With r2SCAN, we obtain for CaPdAs2 in Cmcm an ε2^inter(3 eV) of 13 and an ε2^inter(5 eV) of 9.2. Calculations on triclinic Mo4 Nb1 V7 in P1̄ with r2SCAN yield a mean net atomic charge of Nb from Bader analysis of 0.04 e, a mean net atomic charge of V from Bader analysis of 0.38 e and a mean net atomic charge of Mo from Bader analysis of -0.67 e. With r2SCAN, we obtain for β-Zn₃(BO₃)(PO₄) a conduction-band effective mass parallel to the ab plane of 0.44 m_e and an electron m* (∥ c) of 0.50 m_e. With r2SCAN+U+rVV10, we obtain for monoclinic Cl8 Cs1 Fe2 Rb1 in C2/m a formation enthalpy of -1.50 eV per atom. With r2SCAN+rVV10, we obtain for monoclinic C₁₂H₁₀Br₂N₂ in P2₁/c a bromine 4p occupation number per atom of 5.1 and a Br 4p-band center vs. VBM (occupied states) of -1.80 eV. Calculations on triclinic C₁₉H₁₄IN in P1̄ with HSE06 yield a calculated direct gap Eg^dir of 3.02 eV, a calculated energy gap including spin-orbit interaction of 3.02 eV and a calculated lowest direct bandgap including spin-orbit interaction of 3.02 eV. With r2SCAN, we obtain for BaAuZn in P63/mmc a DOS at EF of 0.71 per eV per atom. Calculations on orthorhombic Mg1 Pd3 Y3 in Cmcm with r2SCAN yield an ε2^inter(3 eV) of 7.2 and an ε2^inter(5 eV) of 6.0.